{"compound": "thermal atomic layer deposition of Rh on the (111) face of rhodium from dicarbonyl(η5-ethylcyclopentadienyl)rhodium(I) and then N₂O", "system": "doses: 10 Pa for 2 s then 100 Pa for 10 s, with 5 s purges", "method": "a mean-field microkinetic model on rev-vdW-DF2 (worse than guessing on published processes)", "remark": "this model missed its lab check; the model has no sink for the precursor's carbon, so any that stays limits growth; by-products leave only because the model's crowding weakens their binding; self-limited growth", "net growth per cycle of rhodium at a deposition temperature of 300 °C [atoms/nm²]": 3.9, "net growth per cycle of rhodium at a deposition temperature of 400 °C [atoms/nm²]": 8.8}
{"compound": "gas-phase dissociative electron attachment e⁻ + TiF4(NHMe2) → TiF4⁻ + HNMe2", "method": "ωB97M-V//ωB97X-D3(BJ)", "remark": "not checked against measurements", "thermochemical onset at 0 K [eV]": -0.81}
{"compound": "wurtzite GaN", "space_group": "P6₃mc", "system": "diffusion of interstitial aluminum, path: the lowest for long-range travel within one plane, charge +3", "method": "GGA-PBEsol", "remark": "not checked against measurements", "migration barrier [eV]": 1.26, "activation volume for migration (positive when the barrier increases with pressure) [Å^3]": 6.2, "biaxial strain sensitivity of the activation energy for migration, (001) plane, tension positive [meV/%]": -60, "lowest (signed) strain coefficient of the migration energy among orientations, under uniaxial tension along [100] [meV/%]": -39, "highest change in migration barrier per unit tensile strain over all orientations, uniaxial stress along [100] [meV/%]": 18}
{"compound": "Ag3/Mo(110)", "system": "minimum-energy configuration found, non-reacted with the surface", "method": "GGA-PBEsol", "remark": "the same calculation in r2SCAN+rVV10 missed its lab check", "island binding energy per atom with respect to well-separated adatoms (> 0 if bound) [eV]": 0.12, "binding energy of one atom to the rest of the adsorbed cluster, relative to an isolated adatom (positive if bound) [eV]": 0.24, "ΔE per atom relative to bulk metal [eV]": -0.08, "cohesive energy per atom of the adsorbed cluster, including its bonding to the surface, vs. free atoms (positive = bound) [eV]": 3.16}
{"compound": "NiSi₂", "space_group": "Fm3̄m", "system": "Ge randomly substituted for Si, Si-site fraction 4%, overall site fraction 2.9/100, no phonons, direction-averaged", "method": "r2SCAN + Kubo-Greenwood on PBEsol geometries", "remark": "not checked against measurements; the extrapolation to zero broadening is over 20% unsure; may be somewhat high, as the method gives the perfect crystal a resistivity too", "ρ_res [μΩ cm]": 5.7, "ρ_res/c (c = defect concentration) [μΩ cm per % of sites]": 2.0}
{"compound": "Sn-substituted GaAs (F-43m, 3.7% Sn occupancy on the Ga site, 8.1×10²⁰ cm⁻³)", "system": "periodic dopants in the neutral charge state, lattice vectors of the r2SCAN-relaxed undoped host, spin-orbit effects omitted", "method": "HSE06 on r2SCAN geometries", "remark": "this method missed its lab check; the sampled k-points may miss some valleys", "E_F − E_VBM [eV]": 2.013, "increase in the optical gap ΔE_g,opt [eV]": 0.742, "m*_e,opt [m_0]": 0.206, "bare free-carrier plasmon energy [eV]": 2.34}
{"compound": "N-doped Pca2₁ ZrO₂ with N substituting on 3.12% of the anion sublattice and compensating O vacancies on 1.56% of O sites", "system": "-2% biaxially strained single-domain (001) film, Zr₃₂O₆₁N₂ cell, axes 1 and 3 along the long axis and the fluorite-referenced polarization, respectively", "method": "r2SCAN+rVV10", "remark": "not checked against measurements", "e31 [C/m2]": -0.56, "e32 [C/m2]": -1.80, "e15 [C/m2]": 0.01, "e24 [C/m2]": 0.83}
{"compound": "reaction GeFBr₂(g) → GeFBr(g) + Br(g)", "method": "B2GP-PLYP-D3(BJ)//ωB97X-D3(BJ)", "remark": "not checked against measurements", "bond dissociation energy D_0 [eV]": 1.33}